Computed values

Hf₁₈.₁Si₁₁.₈Ta₃O₆₇.₂ glass by r2SCAN+rVV10 (remark: a learned potential made the glass; this method failed its lab check; its conductivities tend to be low) => thermal conductivity (Allen-Feldman, 100 K) 0.313 W/(m K), thermal conductivity (Allen-Feldman, 150 K) 0.417 W/(m K), thermal conductivity (Allen-Feldman, 200 K) 0.495 W/(m K), thermal conductivity (Allen-Feldman, 250 K) 0.554 W/(m K), thermal conductivity (Allen-Feldman, 400 K) 0.659 W/(m K), thermal conductivity (Allen-Feldman, 500 K) 0.695 W/(m K)